CuGaTeS (space group I2$_{1}$2$_{1}$2$_{1}$) was studied in r2SCAN+rVV10, where its compression modulus equals 70 GPa.
ScPt$_{2}$In$_{2}$(012) surface (space group Pmmn) was studied in r2SCAN+rVV10, where its electron work function equals 4.05 eV.
Within r²SCAN, Bi$_{3}$ScS$_{6}$(11$\bar{2}$0) surface (space group R$\bar{3}$) is found to have a surface energy σ of 0.28 J/m^2.
Ag$_{2}$BeSnS$_{4}$ (space group I$\bar{4}$2m) was studied in a model fitted to full electron-phonon transport (PBEsol, on bands fitted to HSE06's, with spin-orbit coupling), where its peak directionally averaged thermoelectric power factor for electrons, predicted by a model fit to full matrix elements equals 6.9 μW/(cm K²).
The (010) facet of wurtzite-stannite copper zinc germanium sulfide was studied in r2SCAN+rVV10, where its IP equals 5.07 eV.
V$_{2}$O$_{5}$ (space group C2/m) was studied in r2SCAN+rVV10, where its density equals 3.50 g/cm^3, its energy relative to the most stable decomposition products equals 15 meV/atom and its cohesive energy E$_{c}$ equals 5.94 eV atom⁻¹. As measured, V2O5 (Pmmn) has a density of 3.4 g/cm³ (given as relative density) and a cohesive energy of 5.68 eV per atom (atomization enthalpy at 298 K, from measured heats, thermochemical cycle).
Within r2SCAN+rVV10, Ba8Bi4O3 (space group I4/mmm) is found to have a volume per atom of 35.0 Å^3/atom.
Within r2SCAN+DMFT at 600 K with a fixed double counting, paramagnetic, with an assumed rate for phonons, xifengite (Fe$_{5}$Si$_{3}$) is found to have an electrical resistivity ρ of the paramagnetic phase at 600 K from DMFT of 189 μΩ cm.
InAlSe$_{3}$ (space group P6$_{1}$) was studied in r2SCAN+rVV10, where its energy of the next band above the CBM at the same k-point, relative to the CBM equals 0.34 eV, its smallest separation ΔE$_{min}$ to the next band for near-edge hole states equals 0.00 eV, its lowest hole effective mass in any crystal direction equals 0.75 mₑ, its largest principal effective mass of holes equals 4.22 mₑ, its depth of the highest opposite-spin valence state below the valence band maximum equals 0.00 eV and its energy separation between the highest and second-highest valence bands at the VBM k-point equals 0.06 eV.
Within r²SCAN, ScZr$_{4}$Te$_{8}$(01$\bar{1}$2) surface (space group R$\bar{3}$m) is found to have a surface energy σ of 0.38 J/m^2.
Within r²SCAN, pyrochlore La$_{2}$Hf$_{2}$O$_{7}$ (space group Fd$\bar{3}$m) is found to have an ion-clamped dielectric constant of 4.30, a wavenumber of the softest optical phonon of 52 1/cm and a highest Γ-point phonon frequency including LO–TO splitting of 758 1/cm.
Within r²SCAN, TiTaC$_{2}$ (space group P4/mmm) is found to have an enthalpy of formation of -0.90 eV atom⁻¹.
Within an independent-particle absorption spectrum (r2SCAN+rVV10, shifted to HSE06's gap), BeAl$_{2}$SiN$_{4}$ (space group Pc) is found to have a computed optical absorption edge minus bandgap of 0.19 eV, a birefringence at a wavelength of 589 nm of 0.034 and a refractive index at 589 nm of 2.03.
Within r²SCAN, Bi$_{2}$GeO$_{5}$ (space group Cmc2$_{1}$) is found to have an optical dielectric constant calculated with r2SCAN of 4.85.
NaB3H8 (space group Pmn21) was studied in r2SCAN+rVV10, where its compression modulus equals 19 GPa.
Hf$_{2}$NiGa$_{3}$(20$\bar{1}$) surface (space group Cm) (no spin) was studied in r²SCAN, where its surface energy σ equals 1.67 J/m^2.
Cu$_{2}$MoO$_{5}$ (space group C2/m) was studied in HSE06, on the structure from r2SCAN, of the electrons alone, at long wavelengths, where its birefringence equals 0.169 and its refr. index equals 2.014.
β-Si$_{3}$N$_{4}$ was studied in HSE, where its lattice thermal conductivity along the most conductive direction at 300 K from the Boltzmann transport equation with HSE06 equals 325.01 W m-1 K-1 and its HSE06 isotope effect P = κ$_{pure}$/κ$_{nat}$ − 1 on the lattice thermal conductivity at 300 K equals 5.3 %.
BaO$_{3}$ (space group P$\bar{4}$2$_{1}$m) was studied in r²SCAN, where its volume per atom equals 14.6 Å^3/atom.
AlSiTe (space group R-3m) was studied in r²SCAN, where its net magnetization equals 0.00 μB/atom.
Within r²SCAN, Y$_{4}$ZrN$_{5}$ (space group I4/m) is found to have an optical transmission window width above the lowest-energy plasmon of 0.82 eV, a photon-energy span of the hyperbolic band of 0.00 eV, a chroma C* of 20, a lightness L* of 46, a redness (a*) of -7 and a CIELAB b* of -19.
SrWN3 (space group P1) was studied in HSE06+D3, where its computed band-gap energy equals 2.11 eV.
rock-salt TiN was studied in phonons alone in r2SCAN, at 300 K, where its electronic mean free path ℓ at T = 300 K from r²SCAN, with any spin–orbit coupling correction included equals 3.8 nm and its phonon-limited electrical resistivity at 300 K equals 16.48 μΩ cm. Experiment gives it a resistivity of 25 μΩ cm (bulk).
BaGa$_{2}$SiSe$_{6}$ (space group P1) was studied in HSEsol, where its computed E$_{g}$^dir equals 3.15 eV, its density equals 5.00 g/cm^3 and its energy relative to the most stable decomposition products equals 3 meV/atom. Experiment gives BaGa2SiSe6 (trigonal, R3) a band gap of 2.88 eV and a density of 4.984 g/cm³ (X-ray density).